r2SCAN predicts that Rh3V (space group P63/mmc, no. 194) has a unscreened plasma energy of free electrons of 5.16 eV, a least unscreened plasma energy over polarisations of 4.97 eV, a lowest plasmon of 9.78 eV, a plasmonic quality −ε1/ε2 at 633 nm of 0.01, a sunlight absorbed by an opaque piece of 30 % and a daylight through a 10 nm film of 5 %.
r2SCAN predicts that Au4GaGe (space group P2/m, no. 10) has a unscreened plasma energy of free electrons of 6.47 eV, a least unscreened plasma energy over polarisations of 5.88 eV, a lowest plasmon of 10.30 eV, a plasmonic quality −ε1/ε2 at 633 nm of 0.77, a sunlight absorbed by an opaque piece of 25 % and a daylight through a 10 nm film of 21 %.